Compound; Symmetry; Case; Theory; Remark; Result
Sc2PbZrO6; R3, no. 146; -; DFT-r2SCAN; -; V/N 13.1 A^3/atom
Ba4SnGe3O12; P1, no. 1; -; DFT-HSE06; -; V/N 17.5 A^3/atom
molybdenum dinitride; P63/mmc, no. 194; uniaxial [11-20] strain of +1.2%; DFT-PBEsol; -; V/N 9.4 A^3/atom
ZnAlPS; R3m; -; DFT (LDA); doubtful: it includes the strain energy of another functional's geometry; enthalpy of formation -0.76 eV per atom
Zr2SSeTe2; P3m1; -0.8% uniaxial strain along [11-20]; r²SCAN+D3(BJ); -; "a-axis length 3.764 angstrom; cell parameter along the c axis 13.38 angstrom; volumetric mass density 5.580 g cm⁻³; average nearest-neighbor distance 2.768 angstrom; minimum first-shell distance around S 2.611 angstrom; longest S–neighbour distance in the first coordination sphere 2.614 angstrom"
CaF2-type nickel disilicide; -; (110) in-plane biaxial strain of -2.25%; DFT-HSE06; -; theoretical band gap E_g 0.00 eV
ScGaAl2N4; P-42m, no. 111; -; AM05; -; V/N 11.7 A^3/atom
Pd3MoSe5; R3, no. 146; -; DFT-PBEsol; -; compression modulus 95 GPa
In3Sn; Pm-3m, no. 221; -; DFT-HSE06; doubtful: it includes the strain energy of another functional's geometry; enthalpy of formation 0.03 eV per atom
Ir2Pt; Immm, no. 71; -; r²SCAN+SOC; -; "density of states within about 0.2 eV of the Fermi energy 1.161 states/eV per atom; average v_F 4.330 10⁵ m/s"
ZnAlSbTe; R3m; +2% uniaxial strain along [1-100]; DFT-PBEsol; -; V/N 28.8 A^3/atom
Al2GeS; I-42d, no. 122; -; PET-MAD-S 1.6 (machine-learned potential); -; lowest optical-branch frequency at the BZ center (negative for an imaginary mode) 93.62 cm^-1
AlAsSiSe; P3m1, no. 156; uniaxial [11-20] strain of -1%; PET-MAD-S 1.6+D3(BJ) (machine-learned potential); -; V/N 23.4 A^3/atom
TaVSn; Imma, no. 74; -; DFT (LDA); -; enthalpy of formation 0.15 eV per atom
1T-tin diselenide; -; uniaxial [1-100] strain of +2.25%; r²SCAN+D3(BJ); -; "E_strain 3.992 meV/atom; σ_uniaxial (tensile > 0) 2.146 GPa"
CsGeAs; P3m1, no. 156; -; DFT-PBEsol; doubtful; "average ε_∞ 16.13; directionally averaged long-wavelength refractive index 4.016"
Ba2Au3Pb; Pmm2; on the lattice of Ba2Au3Ge; DFT-r2SCAN; without LO-TO splitting; highest-frequency Γ mode without LO–TO splitting 158 cm^-1
Mg2Hg4Se3S3; P1, no. 1; -; WC; -; CBM effective mass 0.06 m₀
FeCo2Rh; I-4m2, no. 119; at 4 GPa; rev-vdW-DF2; -; net magnetization 1.38 Bohr magnetons per atom
Cd3Zn5S6Se2; P3m1, no. 156; -; DFT-r2SCAN; -; "a-axis length 3.966 angstrom; cell parameter along the c axis 26.34 angstrom; volumetric mass density 4.696 g cm⁻³; average nearest-neighbor distance 2.406 angstrom"
TiRhCu; C2/c, no. 15; -; HISS; -; lowest optical-branch frequency at the BZ center (negative for an imaginary mode) 67.68 cm^-1
ZnInAlS4; I-4, no. 82; (100) in-plane biaxial strain of -1.5%; DFT-HSE06; -; theoretical band gap E_g 3.27 eV
MgZn4S4Se; R3m; -; DFT-r2SCAN; -; enthalpy of formation -1.06 eV per atom
BaPdBi2O6; R3; -; DFT-HSE06; -; theoretical band gap E_g 2.09 eV